Calculated properties

| Crystal | Space group | Case | Functional | Remark | Result |
|---|---|---|---|---|---|
| As2Se3 (arsenic triselenide) | #12 | Nb at the As position (Nb(As)), at the 4i position with 6 Se nearest neighbours at 2.68 Å on average | DD-RSH-CAM | this method missed its lab check | highest stable defect charge state 2 e |
| the reaction WBr5* → WBr4* + Br* on Si-terminated tetragonal WSi2(112) precovered with 5.6 I per nm² | - | 1.24 nm² cell | rev-vdW-DF2 | this method missed its lab check on clean surfaces' barriers; the layer has a lower arrangement that the search missed; the surface itself rearranges; the layer rearranges into a higher form than its reference, and a lower one may exist; may include a further rebuilding of the surface; any barrier to entering the layer is left out | transition-state energy relative to the gas-phase reactant -0.15 eV |
| Zr on Ti's site in amorphous Ru50Ti50 | - | mean over sites | DFT (r2SCAN) | not checked against measurements; a learned potential made the glass; some hops don't start from their lowest state; only 1 site gave a value; sites were chosen for an easy hop of the host's atom | E_b(solute–V_Ti), neighbouring pair, positive for attraction 0.01 eV; vacancy-mediated migration barrier into an adjacent Ti vacancy 0.34 eV |
| gaseous SiH2(OMe) | - | name: dihydrido(methoxo)silicon | G0W0@ωB97X-D3(BJ)//ωB97X-D3(BJ) | not checked against measurements | IE of occupied level 1, numbered from the top with degenerate levels merged 8.3 eV; IE of occupied level 2, numbered from the top with degenerate levels merged 11.4 eV; IE of occupied level 3, numbered from the top with degenerate levels merged 11.8 eV; IE of occupied level 4, numbered from the top with degenerate levels merged 12.3 eV; IE of occupied level 5, numbered from the top with degenerate levels merged 12.8 eV; IE of occupied level 6, numbered from the top with degenerate levels merged 13.0 eV |
| polar orthorhombic (Pca21) Hf0.5Zr0.5O2 | - | (101) film at -1% biaxial strain, one quasi-random Hf16Zr16O64 cell, uniform polarization reversal with oxygen crossing the cation planes, through Pbcm | r²SCAN+rVV10 | - | V_TS per cation 32.57 Å³; theoretical electronic band gap (at the transition state) 4.7 eV |
| 4H-SiC (P63mc) doped with beryllium to 1.3×10²¹ cm⁻³ (2.78% of the silicon sites) | - | periodic neutral impurity centers of 3m symmetry, hexagonal site with a first shell of 4 C, pristine r2SCAN lattice vectors, non-SOC calculation | DFT (r2SCAN) | the same calculation in HSE06 missed its lab check; another form is close in energy, and other methods may prefer it | theoretical change in E_g on adding as many holes to the undoped host in jellium 0.066 eV; m*_opt (undoped host + jellium, same hole concentration) 1.14 m₀; bare plasma energy of the undoped host with the same number of holes in jellium 1.81 eV |
| monoclinic hafnium oxide | - | As interstitial (As(i)), 1E20 defects/cm3, charge +3 each, free-carrier scattering off, lattice constants a < b < c | r²SCAN + T-matrix and Boltzmann transport | this method missed its lab check on dopants that give free carriers; the defect's scattering is probably a little low; the host's anharmonic force constants fit less well than usual | lattice contribution to the thermal conductivity parallel to a at 300 K 9.78 W/m-K; κ_L along b at 300 K 10.5 W/m-K; κ_ph (⊥ ab, T = 300 K) 8.39 W/m-K |
| macedonite (lead titanate) | - | Re at the Ti position (Re(Ti)) | hybrid DFT (HSE06) | spin-orbit coupling matters here, and is left out; less sure for a partly filled d or f shell; the host's gap is unsure | triple donor level (3+/2+) above E_v 1.17 eV; triple donor level (3+/2+) below E_c 1.95 eV; double donor level (2+/+) above E_v 1.67 eV; double donor level (2+/+) below E_c 1.45 eV; donor level (+/0) above E_v 1.94 eV; donor level (+/0) below E_c 1.18 eV |
| clean (0001)-oriented α-Al2O3 surface | - | O atom (bonded to C; one of 3 alike) of intact adsorbed dicobalt hexacarbonyl tert-butylacetylene, surface coverage 0.73 nm⁻² | PBEsol ΔSCF on r²SCAN+rVV10 geometries | not checked against measurements; a bond of the surface opens; less sure, as electrons probably drifted into a level that the hole pulls down | core-level O 1s binding-energy shift (relative to O bonded to C in gaseous CCTBA) -0.16 eV |
| reaction HfCp(NH)Cl* → HfCpCl* + NH* on Hf/N-terminated HfN(100) | - | - | harmonic transition-state theory on rev-vdW-DF2 | this method missed its lab check on barriers | log10 of the forward rate coefficient in s⁻¹ at 200 °C -9.4; log10 of the forward rate coefficient in s⁻¹ at 300 °C -5.4; log10 of the forward rate coefficient in s⁻¹ at 400 °C -2.6; log10(k_rev/s⁻¹) at 300 °C, per site at unit coverages 8.2 |
| ZrO2 glass | - | reaction Zr-O + CH3OH → Zr-OCH3 + H-O of one molecule with one Zr-O bond, for one representative 2.05 Å Zr–O bond, attacked Zr coordinated by 6 O, leaving O by 3 Zr, at 99° and 125° to the breaking bond | PBE0-D3(BJ) on r²SCAN+rVV10 geometries | a learned potential made the glass; the molecule splits at another bond first | theoretical zone-center band gap of the reacted supercell 5.82 eV |
| bare Ru(0001) | - | intact adsorbed Mo(NtBu)2(NMe2)2, coverage 0.63 per nm² | r²SCAN on r²SCAN+rVV10 geometries | partly dissociated, with a bond stretched by over 18% | electron work function (EWF) with adsorbate 3.48 eV |
| SiO2(101) (α-cristobalite, 4.9 single silanols/nm²) | - | band of the rock of CH3 bonded to In (mixed with the motion of the slab's own bonds; 3 modes per cell) at the reacting site after the step O-SiMe3* + InMe3 → O-InMe2* + SiMe4 (earlier: SiMe3(NMe2) binds at O-H and loses NMe2 as HNMe2), A_cell = 1.6 nm² | r²SCAN+rVV10 | such values missed their lab check in r2SCAN+rVV10; the product may have lower forms; less sure, as it couples to atoms that were held | lowest harmonic frequency in the band 717 cm⁻¹; highest harmonic frequency in the band 751 cm⁻¹; harmonic frequency (E ⊥ surface) 746 cm⁻¹; harmonic frequency for in-plane polarization 731 cm⁻¹ |
| aqueous-phase Si–O bond scission in the SiO2 cluster model Si(OSiH3)3-OH by HF in the presence of H3PO4 | - | 3 additional explicit water molecules, 1 M preassociated etchant, associative pathway | ωB97M-V/SMD//B3LYP-D4 | this method missed its lab check | free energy of intermediate 1 (adduct) at 25 °C with respect to the separated reactants 41.9 kJ mol⁻¹ |
| O vacancy binding two H atoms in amorphous In-Ga-O (In:Ga = 1:2) | - | site mean | HSE06 + transition-state theory with r²SCAN prefactors | a learned potential made the glass; not checked against measurements; only 4 of 8 sites gave a value; a larger cell would probably lower r2SCAN's barrier at some sites | log10 hop frequency per second over the lowest barrier taking two H bonded to metals to H2, charge 0, 100 °C -7.7; log10 hop frequency per second over the lowest barrier taking two H bonded to metals to H2, charge 0, 250 °C -1.6; log10 hop frequency per second over the lowest barrier taking two H bonded to metals to H2, charge 0, 400 °C 1.8 |
| cubic diamond (carbon) | - | substitutional Ba dopant (Ba(C)), in the q = -2 charge state | r²SCAN + T-matrix | not checked against measurements | frequency of the lowest phonon-scattering resonance, sharp or broad, determined from scattering phase shifts 4.7 THz |
| CoAl | Pm-3m | free-standing 2.11 nm diameter [100] nanowire, 88 atoms per repeat, as Al44Co44 | r²SCAN on rescaled PBEsol geometries | another spin state competes | max. site magnetic moment 1.71 Bohr magnetons; minimum local magnetic moment (negative if antiparallel to the largest) -0.96 Bohr magnetons; signed sum of atomic magnetic moments in the 88-atom cell 10.59 Bohr magnetons |
| ZrO2, tetragonal, S.G. P42/nmc, cation sites 6.25% Sc and 6.25% V | - | zero pressure, one Zr28Sc2V2O64 SQS | HSE06 on r²SCAN+rVV10 geometries | not checked against measurements | top of the occupied states relative to that of the polar Pca2_1 phase, anion-aligned -0.09 eV; ΔE_C relative to the polar Pca21 phase (aligned at the anions) 0.52 eV |
| amorphous In-Zn-O with In:Zn = 1:5 | - | O atom (bonded to 5 Zn; 2.87 Å from the defect) at an O vacancy (charge +2; the missing O was bonded to 2 In and 2 Zn; nearest metals In at 2.2 Å, Zn at 2.2 Å, In at 2.4 Å, Zn at 2.5 Å and Zn at 3.2 Å) | LAK on r²SCAN geometries | such values missed their lab check; a learned potential made the glass; the structure isn't a minimum in HSE06; the sign means little, as η is near 1 | C_Q(¹⁷O) -1.90 MHz |
| interstitial H near the interface of SiO2 on Si0.75Ge0.25(001) strained to Si | - | 0.9 Å into the amorphous SiO2 from interface 2, bonded to 1 O at charge +1, bonded to 1 Si at charge -1 | TASK | one site in one model; shallow levels aren't counted; its rebonding leaves an atom further out short of a bond; a lower state of another sort isn't counted | equilibrium charge state with E_F = E_VBM of Si0.75Ge0.25 1 e; stable defect charge state at E_F = E_C of Si0.75Ge0.25 -1 e |
| product complex of the gas-phase reaction Ru(C2H5)Cp(CO)2 + Si(OH)3(Si(OH)3) → Ru(Si(OH)3)Cp(CO)2 + Si(OH)3(CH2CH3) | - | singlet; second reactant: a molecular model of an oxygen vacancy, which is an Si-Si bond; surface modeled: silica | ωB97M-V//ωB97X-D3(BJ) | not checked against measurements | relative enthalpy ΔH at 298 K (isolated reactants taken as zero) -215.3 kJ mol⁻¹ |
| gas-phase oxidative addition MoHCp(CO)2 + N2H4 → MoH(NH2)2Cp(CO)2 | - | - | ωB97M-V on a saddle from the learned potential OrbMol-v2 | not checked against measurements; DFT didn't confirm this saddle | singlet TS electronic energy with respect to the isolated reactants 107.9 kJ mol⁻¹ |
| wurtzite AlN with Mg on 16.7% of the cation sites and Zr on 16.7% of the cation sites | - | (0001) film at +2% biaxial strain, one quasi-random Al32Mg8Zr8N48 cell, uniform polarization reversal through the layered hexagonal structure | r²SCAN+rVV10 | not checked against measurements | ΔE_sw (switching barrier) 140.2 meV per formula unit; reaction energy of polarization switching, E_final − E_initial, without dopant rearrangement -6.0 meV per formula unit; half of the polarisation reversal 2P_s along the c-axis 101.7 μC/cm2 |
| 4H-silicon carbide | - | pair made of vanadium at the Si position and P at the C position, 4H structure, net charge +2, at the C position with 4 Si atoms 1.89 Å away and the Si position with 4 C atoms 1.88 to 1.89 Å away | DFT (r2SCAN) | such values missed their lab check | initial-state C 1s core-level shift (CLS) in binding energy vs. pristine bulk, mean over 3 atoms 2.2 Å from the defect centre 1.15 eV; initial-state Si 2p core-level shift (CLS) in binding energy vs. pristine bulk, mean over 3 atoms 2.9 Å from the defect centre 0.68 eV; initial-state C 1s core-level shift (CLS) in binding energy vs. pristine bulk, mean over 3 atoms 3.4 Å from the defect centre 0.70 eV; initial-state C 1s core-level binding-energy shift relative to the perfect crystal (single atom 3.5 Å from the defect center, lower value of the 2 inequivalent sites at that distance) 0.71 eV; initial-state chemical shift of the carbon 1s binding energy, referenced to the perfect lattice, for the atom with the higher value of 2 distinct kinds lying 3.5 Å from the centre of the defect 1.82 eV; initial-state Si 2p core-level shift (CLS) in binding energy vs. pristine bulk, mean over 3 atoms 3.5 Å from the defect centre 1.02 eV |